Relaxed structures from a DFT study of N on As's site next to Te on As's site in GaAs (F-43m)

They can include metastable forms, forms that only their symmetry keeps from distorting, and reference structures, such as a clean host or a free molecule. Many lattices were held, and may come from another functional. Learned potentials proposed many of the starting structures, and made any amorphous part.

A supercell with the defect (106 As, 108 Ga, 1 N and 1 Te atoms, charge +1), relaxed in r2SCAN:
216
Lattice="0 0 -17.0037 17.0042 0 0 0 -17.0043 0" pbc="T T T"
Ga 14.154 -14.154 -16.999
Ga 2.837 -8.497 -16.995
Ga 8.459 -8.459 -17.001
Ga 8.497 -2.837 -16.995
Ga 11.325 -0.001 -17.002
Ga 16.898 -16.898 -16.877
As 4.257 -7.017 -15.661
As 1.499 -4.28 -15.652
As 7.017 -4.257 -15.661
As 4.28 -1.499 -15.652
As 1.437 -15.567 -15.566
As 7.086 -15.592 -15.588
As 12.749 -15.588 -15.588
As 4.254 -12.752 -15.587
As 9.915 -12.752 -15.59
As 15.588 -12.749 -15.588
As 1.42 -9.917 -15.586
As 7.08 -9.913 -15.592
As 12.752 -9.915 -15.59
As 9.913 -7.08 -15.592
As 15.592 -7.086 -15.588
As 12.752 -4.253 -15.587
As 9.917 -1.42 -15.586
As 15.566 -1.437 -15.566
Ga 14.152 -17.002 -14.15
Ga 5.667 -14.177 -14.174
Ga 11.333 -14.167 -14.168
Ga 17.002 -14.152 -14.15
Ga 2.84 -11.33 -14.17
Ga 8.498 -11.333 -14.172
Ga 14.167 -11.333 -14.168
Ga 0.002 -8.505 -14.168
Ga 5.673 -8.459 -14.214
Ga 11.333 -8.499 -14.172
Ga 2.844 -5.694 -14.166
Ga 8.458 -5.673 -14.214
Ga 14.177 -5.667 -14.174
Ga 0.063 -2.834 -14.21
Ga 5.694 -2.844 -14.166
Ga 11.33 -2.84 -14.17
Ga 2.834 -0.063 -14.209
Ga 8.505 -0.002 -14.168
As 4.248 -15.621 -12.786
As 9.918 -15.587 -12.752
As 15.587 -15.587 -12.751
As 7.081 -12.755 -12.756
As 12.752 -12.752 -12.753
As 4.258 -9.892 -12.779
As 9.918 -9.918 -12.754
As 15.587 -9.918 -12.752
As 1.419 -7.09 -12.751
As 7.08 -7.081 -12.759
As 12.755 -7.081 -12.757
As 4.256 -4.256 -12.759
As 9.892 -4.258 -12.779
As 15.621 -4.248 -12.786
As 1.427 -1.427 -12.753
As 7.09 -1.419 -12.752
As 1.425 -12.745 -12.746
As 12.745 -1.425 -12.746
Ga 2.84 -14.185 -11.348
Ga 8.499 -14.17 -11.335
Ga 14.168 -14.168 -11.333
Ga 0.002 -11.331 -11.329
Ga 5.667 -11.327 -11.347
Ga 11.335 -11.335 -11.335
Ga 2.842 -8.502 -11.337
Ga 8.5 -8.5 -11.339
Ga 14.17 -8.499 -11.335
Ga 0.007 -5.668 -11.34
Ga 5.668 -5.668 -11.335
Ga 11.327 -5.668 -11.347
Ga 2.846 -2.847 -11.334
Ga 8.502 -2.842 -11.337
Ga 14.184 -2.84 -11.348
Ga 0.002 -0.002 -11.336
Ga 5.668 -0.007 -11.34
Ga 11.331 -0.003 -11.329
As 1.422 -15.591 -9.92
As 7.081 -15.592 -9.92
As 12.752 -15.588 -9.919
As 4.253 -12.755 -9.92
As 9.918 -12.754 -9.919
As 15.588 -12.752 -9.919
As 1.422 -9.914 -9.918
As 7.082 -9.917 -9.919
As 12.753 -9.918 -9.919
As 4.253 -7.084 -9.918
As 9.917 -7.082 -9.919
As 15.591 -7.081 -9.92
As 1.421 -4.254 -9.919
As 7.084 -4.253 -9.918
As 12.755 -4.253 -9.92
As 4.253 -1.421 -9.919
As 9.914 -1.422 -9.918
As 15.59 -1.422 -9.92
Ga 0.004 -14.168 -8.506
Ga 5.668 -14.183 -8.491
Ga 11.335 -14.171 -8.501
Ga 2.842 -11.319 -8.494
Ga 8.501 -11.337 -8.503
Ga 14.17 -11.335 -8.501
Ga 0.005 -8.499 -8.5
Ga 5.668 -8.5 -8.497
Ga 11.337 -8.501 -8.503
Ga 2.843 -5.664 -8.499
Ga 8.5 -5.668 -8.497
Ga 14.183 -5.668 -8.491
Ga 0.003 -2.842 -8.502
Ga 5.664 -2.843 -8.499
Ga 11.319 -2.842 -8.494
Ga 2.842 -0.003 -8.502
Ga 8.499 -0.005 -8.5
Ga 14.168 -0.004 -8.506
As 4.258 -15.618 -7.058
As 9.916 -15.589 -7.085
As 15.586 -15.586 -7.088
As 7.082 -12.754 -7.083
As 12.753 -12.753 -7.085
As 1.419 -12.744 -7.091
As 4.248 -9.889 -7.056
As 9.92 -9.92 -7.086
As 15.589 -9.916 -7.085
As 1.429 -7.084 -7.082
As 7.085 -7.085 -7.082
As 12.754 -7.082 -7.083
As 4.253 -4.253 -7.074
As 15.618 -4.258 -7.058
As 9.889 -4.248 -7.056
As 1.421 -1.421 -7.089
As 7.084 -1.429 -7.082
As 12.744 -1.419 -7.091
Ga 2.845 -14.155 -5.686
Ga 8.499 -14.174 -5.666
Ga 14.169 -14.169 -5.668
Ga 0.005 -11.327 -5.667
Ga 5.669 -11.33 -5.668
Ga 11.337 -11.337 -5.666
Ga 8.503 -8.504 -5.67
Ga 14.174 -8.499 -5.666
Ga 5.675 -5.675 -5.655
Ga 11.33 -5.669 -5.668
Ga 2.829 -2.829 -5.664
Ga 14.155 -2.845 -5.686
Ga 0.004 -0.004 -5.689
Ga 11.327 -0.005 -5.667
Ga 2.838 -8.453 -5.618
Ga 0.049 -5.684 -5.631
Ga 8.453 -2.839 -5.617
Ga 5.684 -0.05 -5.631
As 1.406 -15.564 -4.278
As 12.748 -15.588 -4.252
As 4.254 -12.751 -4.251
As 15.588 -12.748 -4.252
As 7.086 -9.917 -4.252
As 9.917 -7.086 -4.252
As 12.751 -4.254 -4.251
As 15.563 -1.406 -4.278
As 7.081 -15.596 -4.245
As 9.915 -12.753 -4.249
As 1.426 -9.911 -4.246
As 12.753 -9.916 -4.249
As 15.596 -7.081 -4.245
As 4.257 -7.008 -4.171
As 1.514 -4.28 -4.185
As 7.008 -4.258 -4.172
As 4.28 -1.514 -4.185
As 9.911 -1.426 -4.246
Ga 2.954 -16.894 -2.96
Ga 16.894 -2.954 -2.96
Ga 0.008 -14.151 -2.832
Ga 5.684 -14.154 -2.835
Ga 11.319 -14.182 -2.831
Ga 2.846 -11.327 -2.833
Ga 8.503 -11.328 -2.833
Ga 14.182 -11.319 -2.831
Ga 0.052 -8.456 -2.836
Ga 5.675 -8.496 -2.841
Ga 11.328 -8.503 -2.833
Ga 8.496 -5.675 -2.84
Ga 14.154 -5.684 -2.835
Ga 11.328 -2.846 -2.833
Ga 8.456 -0.052 -2.836
Ga 14.151 -0.008 -2.832
Ga 3.069 -5.473 -2.601
Ga 5.473 -3.069 -2.601
As 4.28 -15.573 -1.404
As 9.888 -15.618 -1.422
As 15.575 -15.575 -1.432
As 1.42 -12.742 -1.418
As 7.091 -12.747 -1.415
As 12.741 -12.741 -1.422
As 4.254 -9.911 -1.417
As 9.889 -9.889 -1.413
As 15.618 -9.888 -1.422
As 12.747 -7.091 -1.415
As 1.504 -7.016 -1.417
As 7.024 -7.024 -1.427
N 4.287 -4.287 -1.404
As 9.911 -4.255 -1.417
As 15.573 -4.28 -1.404
Te 1.483 -1.483 -1.401
As 7.016 -1.504 -1.417
As 12.742 -1.42 -1.417
Ga 5.494 -5.494 -0.208
Ga 3.187 -3.187 -0.105
Ga 2.838 -14.154 -0.01
Ga 8.501 -14.175 -0.002
Ga 0.001 -11.325 0.002
Ga 5.666 -11.332 -0.005
Ga 11.317 -11.317 -0.001
Ga 14.175 -8.501 -0.002
Ga 0.023 -5.694 0
Ga 11.332 -5.667 -0.004
Ga 14.154 -2.838 -0.01
Ga 5.694 -0.023 0
